First-principles data

| formula | system | theory | Si–Cl(leaving group) Wiberg bond index | intrinsic atomic orbital partial charge on the central silicon atom [e] | IAO atomic charge on the departing Cl atom [e] | Wiberg bond order of the new Si–O bond |
|---|---|---|---|---|---|---|
| intermediate in the aqueous cleavage of the Si-Cl bond of Si(SiH3)3-Cl (a cluster model of silicon after a halogen's etch) by water | 4 further explicit waters, in pure water, associative path; at this point: adduct | ωB97M-V/SMD//B3LYP-D4 | 0.29 | 0.35 | -0.68 | 0.46 |